DFT results

Task: estimate the DFT-r2SCAN result for S substituting for O (S<sub>O</sub>) in α-quartz silica (P3<sub>2</sub>21).
Answer: distance from the S atom to its nearest neighbour, O (charge +2) 1.79 Å and displacement of the S atom from the lattice site (charge +2) 1.03 Å